{"compound": "AlH(CH3)2* → AlH(CH3)* + CH3* on the (110) face of NiAl, Al/Ni-terminated, with 3.2 PF3 nm⁻² preadsorbed", "system": "slab cell with a surface area of 0.94 nm²", "method": "rev-vdW-DF2", "remark": "this method puts whole depositions too far uphill", "surface reaction energy ΔE, each adsorbate in its own cell [eV]": -0.12}
{"compound": "reaction Si2Cl6* → 2 SiCl3* on Si-terminated IrSi(011) (axes b < a < c) precovered with 19.1 Ir per nm²", "system": "slab cell with a surface area of 1.57 nm²", "method": "rev-vdW-DF2", "remark": "DFT didn't follow the whole path; the saddle is mainly another motion than the bond's breaking", "dTS(Si–Si) of the breaking bond [Å]": 2.44, "absolute value of the transition-state imaginary frequency, frozen slab [cm⁻¹]": 54, "q_Bader(ads) at the TS [e]": -0.05, "ZPE correction to the forward barrier [eV]": -0.02}